Simulation summary

With ωB97M-V/SMD//B3LYP-D4, we obtain for H$_3$PO$_4$ attack on a SiF$_3$-OGe(OH)$_3$ cluster representing oxidized SiGe with Si–O bond rupture in aqueous medium (3 further explicit waters, etchant at 1 mol/L, associative path) (remark: this method missed its lab check) a Gibbs energy barrier at 25 °C (largest rise from the reactants or any minimum reached first) of 36.8 kJ/mol, a log10 of the Eyring rate per bond in s⁻¹ (25 °C, 1 mol/L of etchant) of 6.4 and a log10 of the second-order Eyring rate constant per bond in L mol⁻¹ s⁻¹ (25 °C, dilute limit) of 6.4. With B2GP-PLYP-D3(BJ)//ωB97X-D3(BJ), we obtain for gaseous TiClBr (name: bromochlorotitanium) (remark: the singlet is spin-contaminated, so the true gap is probably about twice this) an electronic energy of the singlet relative to the triplet of 0.45 eV. Calculations on the reaction C (second layer) + Si (top layer) → C (top layer) + Si (second layer) (direct exchange between the top two layers; the two bonded atoms swap places directly, with no adatom or vacancy to help) on chlorine-passivated silicon (001) surface with 2×1 periodicity (2.36 nm² cell) with r2SCAN+rVV10 (remark: not checked against measurements) yield a reaction energy of 1.34 eV. Calculations on O interstitial in amorphous In-Ga-O (In:Ga = 1:5) (at a site where it rests at charge 0 as a peroxide ion, with O bonded to Ga at 1.93 Å, Ga at 2.01 Å, and O bonded to Ga at 1.94 Å, Ga at 2.18 Å, Fermi level at the conduction band minimum, against ½O2) with r²SCAN (remark: a learned potential made the glass; not checked against measurements, and a related check on crystals missed; a single hole may be bound too weakly; one site in one model) yield a formation energy (charge -1) of 0.02 eV.